{"formula": "α-cristobalite SiO2(101) with 4.9 NH2 per nm²", "case": "etch step (*O)SiF3 + HF(g) + HF(g) → *OH + HF(g) + SiF4(g) (HF breaking the last Si-O back bond, with a second HF as the proton's relay; once the site has reacted with 2 HF), 1.63 nm² cell", "xc": "r²SCAN+rVV10", "remark": "the surface is metastable, as it has a lower form", "HOMO level of the slab before the etch step (E_vac = 0) [eV]": -6.18, "pre-reaction lowest unoccupied energy level of the slab with respect to vacuum [eV]": -0.70, "highest occupied energy level of the slab relative to vacuum after the reaction step and removal of any gaseous product [eV]": -5.72, "vacuum-aligned lowest unoccupied level of the product slab, free of gaseous products [eV]": -0.59}
{"formula": "bare β-Si3N4(0001)", "case": "etch step Br2(g) → Br (on 1 N and 1 Si) + Br (on 1 Si) (Br2 breaking its Br-Br bond), 1.50 nm² cell", "xc": "r²SCAN+rVV10", "remark": "the surface is metastable, as it has a lower form", "HOMO level of the slab before the etch step (E_vac = 0) [eV]": -6.21, "pre-reaction lowest unoccupied energy level of the slab with respect to vacuum [eV]": -3.33, "μ_⊥(TS) − μ_⊥(initial surface) per cell, positive toward the vacuum [e Å]": 0.28}
{"formula": "Si0.5Ge0.5(100)-(2×1), with one H on each dimer atom", "case": "etch step (*Ge)2(*SiH)Ge• + XeF2(g) → (*Ge)2(*SiH)GeF + XeF(g) (the dangling bond taking F from XeF2), 1.22 nm² cell", "xc": "r²SCAN+rVV10", "remark": "its k-points omit Γ, so the gap may be too wide; one random arrangement of the alloy", "HOMO level of the slab before the etch step (E_vac = 0) [eV]": -4.99, "pre-reaction lowest unoccupied energy level of the slab with respect to vacuum [eV]": -4.10}